Computed values

Within DFT (PBEsol), a (110)-oriented tetragonal Y2IrIn surface in P4/mmm, no. 123 (9.7 Å thick film) is found to have an electronic DOS in a window of about ±0.2 eV centered on the Fermi energy of 0.668 states/eV per atom.